compound, case, functional, remark, initial-state Ga 1s binding-energy shift (relative to its element's mean in the defect-free film) [eV], initial-state Ga 1s binding-energy shift (relative to the same atom without the defect) [eV]
amorphous InGaZnO₄, "Ga atom (bonded to 5 O and 1 H; to 5 O without the defect; 1.83 Å from the defect) at interstitial H (charge -1; as H on metal; nearest metals Zn at 1.6 Å, Ga at 1.8 Å, Ga at 2.7 Å, In at 3.1 Å and Ga at 3.3 Å)", r2SCAN, "not checked against measurements; a learned potential made the glass; usually not the lowest form at this charge; without the cell's charged background, about 0.2 eV higher per unit of positive charge; with the core hole its sign may differ", 0.15, -0.32